DFT results

According to r2SCAN, wurtzite AlN with Ga on 8.33% of the cation sites and Y on 8.33% of the cation sites (stress-free, one quasi-random Al40Ga4Y4N48 cell, lowest unconstrained path found for polarization reversal in 48 formula units) (remark: not checked against measurements) has a polarisation switching barrier of 74.3 meV per formula unit.
At the r2SCAN+rVV10 level, wurtzite AlN with Y on 33.3% of the cation sites ((0001) film at -3% biaxial strain, one quasi-random Al32Y16N48 cell, lowest unconstrained path found for polarization reversal in 48 formula units) (remark: not checked against measurements; the path passes a structure below both polar states) shows a polarisation switching barrier of 19.9 meV per formula unit.
At the HSE06 on r2SCAN+rVV10 geometries level, polar Pca2₁ ZrO2 with cation-site fractions of 6.25% Y and 3.12% W (stress-free, one quasi-random Zr29Y2WO64 cell, uniform polarization reversal with oxygen crossing the cation planes, through Pbcm) (remark: not checked against measurements) shows a polarisation switching barrier of 162.5 meV per formula unit.
At the PBEsol level, wurtzite GaN with Be on 25% of the cation sites and Si on 25% of the cation sites (stress-free, one quasi-random Ga24Be12Si12N48 cell, lowest unconstrained path found for polarization reversal in 48 formula units) (remark: not checked against measurements) shows a polarisation switching barrier of 92.3 meV per formula unit.
According to HSE06 on r2SCAN+rVV10 geometries, the polar o-phase of Hf0.5Zr0.5O2 (Pca2₁) ((011) film at -3% biaxial strain, one quasi-random Hf16Zr16O64 cell, uniform polarization reversal with the polar and spacer layers swapping roles) (remark: not checked against measurements) has a polarisation switching barrier of 37.9 meV per formula unit.
At the r2SCAN level, wz-Al0.67Sc0.33N with a cation-site Y concentration of 16.7% ((0001) film at 0% biaxial strain, one quasi-random Al24Sc16Y8N48 cell, uniform polarization reversal through the layered hexagonal structure) (remark: not checked against measurements) shows a polarisation switching barrier of 187.8 meV per formula unit and a total energy change on polarization reversal with the dopant configuration frozen of -0.8 meV per formula unit.
At the r2SCAN level, polar orthorhombic (Pca21) ZrO2 with Ti on 12.5% of the cation sites ((001) film at -2% biaxial strain, one quasi-random Zr28Ti4O64 cell, uniform polarization reversal with oxygen crossing the cation planes, through Pbcm) (remark: not checked against measurements) shows a polarisation switching barrier of 95.2 meV per formula unit, a total energy change on polarization reversal with the dopant configuration frozen of -0.1 meV per formula unit and a Ps along c (ΔP/2) of 66.9 μC cm⁻².
According to r2SCAN, Mg-Zr co-doped wurtzite AlN with 8.33% Mg and 8.33% Zr on the cation sites ((0001) film at -1% biaxial strain, one quasi-random Al40Mg4Zr4N48 cell, lowest unconstrained path found for polarization reversal in 48 formula units) (remark: not checked against measurements) has a polarisation switching barrier of 79.9 meV per formula unit.